According to r²SCAN, ScCr₂B₆ [P6/mmm] has a worst-axis resistivity scaling figure of merit ρ0 × λ of 23.7 ×10⁻¹⁶ Ω m² and a degree of transport spin polarisation of -31 %.

At the r2SCAN+rVV10 level, BaAuBi₂ [Cmcm] shows a worst-axis resistivity scaling figure of merit ρ0 × λ of 92.3 ×10⁻¹⁶ Ω m².

According to r²SCAN, Y₅ZrAs₆ [C2/m] has a worst-axis resistivity scaling figure of merit ρ0 × λ of 37.6 ×10⁻¹⁶ Ω m².

According to r²SCAN, Na₃Sr₇Pt₂ [Cmmm] has a worst-axis resistivity scaling figure of merit ρ0 × λ of 48.5 ×10⁻¹⁶ Ω m².

According to r²SCAN, Y₅PtIn₄ [P4/mmm] has a worst-axis resistivity scaling figure of merit ρ0 × λ of 27.1 ×10⁻¹⁶ Ω m² and a degree of transport spin polarisation of -1 %.

At the r²SCAN level, Y₃PdPt₂ [Cmmm] shows a worst-axis resistivity scaling figure of merit ρ0 × λ of 11.7 ×10⁻¹⁶ Ω m².

According to r²SCAN, YAg₂Ge₂ [I4/mmm] has a worst-axis resistivity scaling figure of merit ρ0 × λ of 24.3 ×10⁻¹⁶ Ω m².

At the r²SCAN level, Ba₂Pt₆GeSb [R3̄m] shows a worst-axis resistivity scaling figure of merit ρ0 × λ of 53.6 ×10⁻¹⁶ Ω m².

According to r²SCAN, La₃Rh₇Pt₂ [R3̄m] has a worst-axis resistivity scaling figure of merit ρ0 × λ of 19.1 ×10⁻¹⁶ Ω m².

According to r²SCAN, ScZr₂B₆ [P6/mmm] has a worst-axis resistivity scaling figure of merit ρ0 × λ of 17.1 ×10⁻¹⁶ Ω m².

According to r²SCAN, FeCo₂NiN [P4/mmm] has a worst-axis resistivity scaling figure of merit ρ0 × λ of 12.7 ×10⁻¹⁶ Ω m² and a degree of transport spin polarisation of 4 %.

According to r²SCAN, MgNi₃Al₉ [C2/m] has a worst-axis resistivity scaling figure of merit ρ0 × λ of 19.9 ×10⁻¹⁶ Ω m².

At the r²SCAN level, Li₂CuP [P6₃/mmc] shows a worst-axis resistivity scaling figure of merit ρ0 × λ of 123 ×10⁻¹⁶ Ω m².

At the r²SCAN level, MgNbRh₂ [I4/mmm] shows a worst-axis resistivity scaling figure of merit ρ0 × λ of 55.7 ×10⁻¹⁶ Ω m².

At the r²SCAN level, CaFe₂B₆ [Immm] shows a worst-axis resistivity scaling figure of merit ρ0 × λ of 44.5 ×10⁻¹⁶ Ω m².

According to r²SCAN, Ba₂Pt₆GeSi [C2/m] has a worst-axis resistivity scaling figure of merit ρ0 × λ of 37.6 ×10⁻¹⁶ Ω m².